{"formula": "O2Ti5", "sg": "C2/c", "xc": "r2SCAN+rVV10", "formation energy [eV atom⁻¹]": -1.75}